With r2SCAN meta-GGA, we obtain for trigonal TaNb4VC3 [P3m1, #156] a unit cell dimension a of 3.096 Å and a c lattice constant of 14.69 Å.

Calculations on the point defect Ni(Rh) in tetragonal FeRhCo2 [I-4m2, #119] (1 in 8) with r2SCAN meta-GGA yield a unit cell dimension a of 3.640 Å, a c lattice constant of 7.242 Å, an average distance from the dopant site to its 12 nearest neighbors of 2.521 Å and a ΔV/V (per-atom volumes) of -1.227 %.

With r2SCAN+rVV10, we obtain for Se substituting for Ge in GeSb2Te4 [R3m] (1 in 4) a unit cell dimension a of 4.241 Å, a c lattice constant of 43.19 Å, an average distance from the dopant site to its 3 nearest neighbors of 2.795 Å and a ΔV/V (per-atom volumes) of 1.620 %.

With r2SCAN meta-GGA, we obtain for the point defect Cr(Ge) in ilmenite-type ZnGeO3 (1 in 8) a unit cell dimension a of 4.969 Å, a c lattice constant of 13.83 Å, an average distance from the dopant site to its 6 nearest neighbors of 1.922 Å and a ΔV/V (per-atom volumes) of -0.070 %.

With r2SCAN meta-GGA, we obtain for tetragonal Fe4Co5 [I4/mmm, #139] a unit cell dimension a of 8.503 Å, a c lattice constant of 2.823 Å, a volumetric mass density of 8.430 g/cc, an average nearest-neighbor distance of 2.442 Å and a min. internuclear distance of 2.436 Å.

Calculations on trigonal Y3IrPtAgIn3 [P3, #143] with r2SCAN meta-GGA yield a unit cell dimension a of 7.725 Å and a c lattice constant of 3.814 Å.

Calculations on P substituting for N (5-fold site) in Ca7Mg2N6 [C2/m] (1 in 12) with HSE06 hybrid DFT yield a unit cell dimension a of 6.242 Å, a cell length b of 12.73 Å, a c lattice constant of 6.456 Å, an average distance from the dopant site to its 5 nearest neighbors of 2.688 Å and a ΔV/V (per-atom volumes) of 4.942 %.

With r2SCAN meta-GGA, we obtain for the point defect Mo(Cu) in tetragonal CuAlTe2 [I-42d, #122] (1 in 8) a unit cell dimension a of 6.074 Å and a c lattice constant of 12.03 Å.

With DFT (PBEsol), we obtain for the point defect Hg(In) in triclinic InAuZrTe3 [P-1, #2] (1 in 6) a unit cell dimension a of 4.036 Å, a cell length b of 8.708 Å, a c lattice constant of 9.983 Å, an average distance from the dopant site to its 7 nearest neighbors of 3.358 Å and a ΔV/V (per-atom volumes) of 0.167 %.

Calculations on the point defect Sb(Te) in monoclinic ordered KTe0.5S1.5 [P2_1/c, #14] (1 in 4) with r2SCAN meta-GGA yield a unit cell dimension a of 6.406 Å, a cell length b of 9.102 Å, a c lattice constant of 14.69 Å, an average distance from the dopant site to its 3 nearest neighbors of 2.367 Å and a ΔV/V (per-atom volumes) of 0.088 %.

With r2SCAN meta-GGA, we obtain for the point defect Au(Ir) (site 2 of 3) in orthorhombic MgLa2Ir4Si3 [C222, #21] (1 in 12) a unit cell dimension a of 5.945 Å, a cell length b of 5.890 Å, a c lattice constant of 10.40 Å, an average distance from the dopant site to its 4 nearest neighbors of 2.555 Å and a ΔV/V (per-atom volumes) of 0.851 %.

Calculations on orthorhombic AgCu5 [Cmmm, #65] with r2SCAN meta-GGA yield a unit cell dimension a of 3.683 Å, a cell length b of 10.98 Å, a c lattice constant of 3.693 Å, a volumetric mass density of 9.466 g/cc, an average nearest-neighbor distance of 2.541 Å and a min. internuclear distance of 2.507 Å.